Calculated properties

1. In12La4Ni [Im-3m]: r2SCAN distance between the nearest nickel and indium atoms 2.64 Å, distance between nearest indium atoms 3.20 Å, distance between the nearest lanthanum and indium atoms 3.38 Å